Within RPBE//rev-vdW-DF2, the reaction CH3CH2CH2C* → CH3CH2CHC* + H* on Ru/Si-terminated CsCl-type RuSi(110) is found to have an activation barrier relative to the adsorbed reactant of 0.53 eV.